Calculated properties

Q: What does ωB97M-V//ωB97X-D3(BJ) give for gaseous Hf(OMe)3(thf) (name: trimethoxo(tetrahydrofuran)hafnium) (remark: not checked against measurements)?
A: The adiabatic electron affinity (the anion is in loosely held pieces) is 0.09 eV.

Task: estimate the r2SCAN result for an O atom (bonded to 3 Ga at 1.82 to 1.94 Å) in a-InGaO (In:Ga = 1:5) (quenched structure 6, no defects) (remark: such values missed their lab check; a learned potential made the glass).
Answer: quadrupole coupling C_Q of ¹⁷O 5.96 MHz and field-gradient asymmetry η 0.53

Task: estimate the r2SCAN molecular dynamics result for the recoil ejection of HfCl from the surface of rearranged form of bare monoclinic HfO2(001), then modified (added HCl: 0.9 per nm²) (kick along the outward normal to the group HfCl as a whole with ligands that it shared with its neighbours, which has 5 Hf-O and 1 Cl-Hf bonds to the surface and whose Hf lies 1.97 Å below the highest atom, 1.06 nm² cell at 0 K, one trajectory after a recoil of 18.75 eV).
Answer: gain in potential energy (at 112.3 fs) 10.26 eV, gain in potential energy (at 137.8 fs) 11.31 eV, gain in potential energy (at 166.3 fs) 11.96 eV, gain in potential energy (at 200.8 fs) 12.75 eV and gain in potential energy (at 239.8 fs) 13.64 eV

Q: What does HSE06 on r2SCAN geometries give for an In atom (bonded to 6 O at 2.09 to 2.30 Å) in a-InZnO (In:Zn = 1:2) (quenched structure 4, no defects) (remark: such values missed their lab check, which had only other elements; a learned potential made the glass)?
A: The quadrupole coupling C_Q of ¹¹⁵In is -162 MHz.

Q: What does CCSD(T)//ωB97X-D3(BJ) give for the gas-phase protolysis Ti(CH3)Cl3 + CH3OH → Ti(CH3O)(CH3)Cl2 + HCl (remark: the same calculation in ωB97M-V missed its lab check on transition metals' reaction enthalpies)?
A: The reaction enthalpy at 298 K is -10.9 kJ/mol.

Task: estimate the HSE06 result for a silver-on-silicon substitution in alpha-quartz silicon dioxide (net magnetization 1 μB (q = -2), 0 μB (q = -3), metastable geometry for q = -2) (remark: an unsure charge correction).
Answer: transition level above valence band (-2/-3) 5.94 eV and transition level below conduction band (-2/-3) 1.88 eV

Q: What does r2SCAN give for an O atom (bonded to 2 In and 2 Zn; 3.85 Å from the defect) at interstitial H (charge -1; as H on metal; nearest metals Zn at 1.6 Å, In at 2.0 Å, In at 3.3 Å, In at 3.3 Å and Zn at 3.4 Å) in a-In–Ga–Zn–O with cation ratio In:Ga:Zn = 5:1:6 (remark: such values missed their lab check; a learned potential made the glass; usually not the lowest form at this charge)?
A: The quadrupole coupling C_Q of ¹⁷O is -2.47 MHz and the field-gradient asymmetry η is 0.45.

Q: What does r2SCAN give for an O atom (bonded to 1 Ga and 2 Zn; 2.54 Å from the defect) at an O vacancy with one H 2.2 Å away (charge -1; as H on metal; the missing O was bonded to 2 Ga and 2 Zn; the metals nearest to the vacant site are Ga at 1.4 Å, Ga at 1.6 Å, Zn at 2.1 Å, Zn at 2.6 Å and Zn at 2.7 Å) in amorphous Ga-Zn oxide (Ga:Zn = 1:1) (remark: such values missed their lab check; a learned potential made the glass; metals trap two of the electrons)?
A: The quadrupole coupling C_Q of ¹⁷O is 5.18 MHz and the field-gradient asymmetry η is 0.40.

Task: estimate the r2SCAN result for an In atom (bonded to 5 O; 3.59 Å from the defect) at an O vacancy holding one H (charge -1; as H on metal; the missing O was bonded to 1 In, 1 Ga and 1 Zn; nearest metals Ga at 1.5 Å, Zn at 1.7 Å, In at 2.3 Å, Zn at 3.0 Å and Zn at 3.3 Å) in low-density a-InGaZnO4 (ρ = 5.24 g/cm³) (remark: such values missed their lab check, which had only other elements; a learned potential made the glass; it may ionize in a larger cell; metals trap two of the electrons, and in HSE06 such forms are almost never as stable as charge +1; the sign means little, as η is near 1).
Answer: quadrupole coupling C_Q of ¹¹⁵In -191 MHz and field-gradient asymmetry η 0.99

Task: estimate the optB88-vdW//rev-vdW-DF2 result for the SiCl2I2 adsorbate on a Ni/Si-terminated NiSi(010) slab (bulk axes b < a < c) (remark: the same calculation in rev-vdW-DF2 missed its lab check on binding energies).
Answer: harmonic free energy of adsorption at 10 Pa (200 °C) 0.40 eV, harmonic free energy of adsorption at 10 Pa (300 °C) 0.65 eV and harmonic free energy of adsorption at 10 Pa (400 °C) 0.91 eV

Task: estimate the rev-vdW-DF2 on r2SCAN+rVV10 geometries result for one H2O molecule in amorphous-phase GeSe (at one cell's bottleneck, in a ring of 8 Ge and 6 Se atoms, centred 2.29 Å from the nearest atom of the undisturbed glass, closest contact O to Ge 2.09 Å) (remark: not checked against measurements; a learned potential made the glass; a lower path may be missing).
Answer: barrier to permeation (highest point of the easiest path through the glass, relative to the free gas) 0.81 eV and barrier to diffusion (highest point of the easiest path through the glass, relative to the lowest site) 1.34 eV

Q: What does LDA give for cation-codoped polar orthorhombic Hf0.5Zr0.5O2 containing Al (6.25% of cation sites) and Ta (6.25% of cation sites) (Hf14Zr14Al2Ta2O64 SQS supercell, one configuration, matched to the polar phase's (001) plane at 0% biaxial strain, own lowest-energy orientation) (remark: not checked against measurements)?
A: The energy relative to the polar Pca21 film is 0.0 meV per formula unit.

Task: estimate the harmonic transition-state theory on r2SCAN+rVV10//rev-vdW-DF2 result for HCOOH* dissociation into HCO* and OH* on Mo(110) with 1.7 preadsorbed (CH3)3CN per nm² (simulation cell of 1.75 nm² in the surface plane) (remark: the same calculation in rev-vdW-DF2 missed its lab check on clean surfaces' barriers).
Answer: log10 of the forward rate constant in s⁻¹ (200 °C) 10.9, log10 of the forward rate constant in s⁻¹ (300 °C) 11.4, log10 of the forward rate constant in s⁻¹ (400 °C) 11.7 and log10 of the backward rate constant in s⁻¹ (300 °C, per site at unit coverages) -4.2

Task: estimate the r2SCAN ΔSCF on HSE06 geometries result for a Si atom (bonded to 2 O at 1.64 to 1.69 Å, 1 C at 1.86 Å and 1 Si at 2.48 Å; 1.5 Å from the defect's centre; 0.6 Å into the amorphous SiO2 from the interface) at an O vacancy (charge 0; 1.7 Å into the amorphous SiO2 from the interface) in a stack of SiO2 on 4H-SiC(11-20) (remark: atoms' shifts narrowly missed their lab check; one small model of the interface; the frozen core made Si's shifts 12% too large in test molecules; includes this model's interface dipole).
Answer: core-level Si 2p binding-energy shift (relative to the mean line inside the 4H-SiC without the defect) 0.90 eV

Q: What does DD-r2SCAN give for interstitial H next to interstitial O in bixbyite In2O3 (Ia-3) (net spin 1 μB at charge 0 and 0 μB at charge -1) (remark: one charge is never the lowest (negative U); the host also self-traps holes; such barriers missed their lab check, and real ones can be far lower)?
A: The Marcus capture barrier (hole capture at charge -1) is 0.12 eV.

Task: estimate the HSE06 result for a magnesium-on-gallium substitution adjacent to a cadmium-on-gallium substitution in gallium(III) nitride (GaN) (charge 0, spin 1, about Cs symmetry, nucleus: Mg with 4 N at 2.02 to 2.06 Å, part of the defect, 2.06 Å from the atom with the most spin).
Answer: quadrupole coupling eQVzz/h of ²⁵Mg 7.44 MHz, field-gradient asymmetry η 0.23, net spin on the atom (in its Voronoi cell) 0.001 electrons, net s spin on the atom (in its PAW sphere) -0.002 electrons and net d spin on the atom (in its PAW sphere) 0.002 electrons